Simulation summary

When the (0 0 1) orthorhombic CuMo5Nb6 surface [Immm, #71] (6.7 Å film) is calculated with DFT-HSE06, the vacuum work function is 4.9 eV.